First-principles data

LiNbS3 (space group Amm2) by DFT-HSE06 => calculated lowest direct band-gap energy E<sub>dir</sub> 1.653 eV
Mg<sub>5</sub>CuNi<sub>2</sub>O<sub>8</sub> (space group No. 123) by MACE-MPA-0 (machine-learned potential) => Hill-averaged shear modulus G<sub>H</sub> 98.38 GPa, aggregate Young's modulus Y (VRH) 245.8 GPa, elastic tensor component C<sub>11</sub> 271.8 GPa, elastic tensor component C<sub>12</sub> 108.6 GPa, elastic tensor component C<sub>13</sub> 109.5 GPa, elastic tensor component C<sub>33</sub> 272.3 GPa
Ru<sub>3</sub>Ni<sub>5</sub> (space group No. 65) by MACE-MPA-0 (machine-learned potential) => Hill-averaged shear modulus G<sub>H</sub> 101.4 GPa, aggregate Young's modulus Y (VRH) 265.3 GPa, Poisson's ratio (Voigt–Reuss–Hill average) 0.308, longitudinal wave velocity of the polycrystalline aggregate 5.984 km/s, v<sub>t</sub> (polycrystal) 3.154 km/s, θ<sub>D</sub> from elastic constants 456.8 K
CsTiI3 (space group P63/mmc) by DFT-PBEsol => cell length a 8.196 angstrom, c lattice constant 6.289 angstrom, density 5.097 g/cc, mean nearest-neighbour (NN) spacing 3.056 angstrom, d<sub>min</sub>(Cs–first shell) 3.939 angstrom, distance from Cs to its farthest first-shell neighbor 4.098 angstrom
In3AlN2Sb2 (space group Amm2) by PET-OMat-S (machine-learned potential) => mean atomic volume 23.2 Å^3/atom
C<sub>2</sub>H<sub>10</sub>N<sub>2</sub>S<sub>5</sub> (space group No. 18) by rVV10 => ΔH<sub>f</sub> -0.20 eV per atom
Fe<sub>5</sub>CoNi (space group No. 8), -4.5% (100) biaxial strain by GAM => density of states within about 0.2 eV of the Fermi energy 0.778 states/eV per atom, spin polarization P close to the Fermi level -65.99 %, largest on-site spin moment 2.894 μB, E<sub>strained</sub> − E<sub>unstrained</sub> 41.02 meV/atom, average in-plane stress (tensile positive) -10.75 GPa
TaCoIrAl<sub>5</sub> (space group No. 1) by r²SCAN+rVV10 => density of states within about 0.4 eV of the Fermi energy 0.434 states/eV per atom, ΔE vs. Pmm2 order 29.74 meV/atom
ordered Ta<sub>0.25</sub>Nb<sub>0.75</sub>As<sub>0.5</sub>P<sub>0.5</sub> (space group No. 5), ε<sub>biax</sub> = +4.5% in the (001) plane, all other strains zero by DFT-r2SCAN => density of states within about 0.2 eV of the Fermi energy 0.177 states/eV per atom, E<sub>strained</sub> − E<sub>unstrained</sub> 83.71 meV/atom, average in-plane stress (tensile positive) 16.16 GPa
Hg<sub>2</sub>Cd<sub>5</sub>S<sub>4</sub>Se<sub>3</sub> (space group No. 160) by DFT-r2SCAN => calculated lowest direct band-gap energy E<sub>dir</sub> 0.363 eV
CaTiCl<sub>6</sub> (space group No. 148) by DFT-HSE06 => elastic tensor component C<sub>33</sub> 38.40 GPa, elastic tensor component C<sub>44</sub> 18.50 GPa, Poisson's ratio (Voigt–Reuss–Hill average) 0.204, longitudinal wave velocity of the polycrystalline aggregate 3.693 km/s, v<sub>t</sub> (polycrystal) 2.251 km/s, θ<sub>D</sub> from elastic constants 250.0 K
HfTiFe<sub>3</sub>Sb<sub>2</sub> (space group No. 160) by revTPSS => calculated band gap 0.75 eV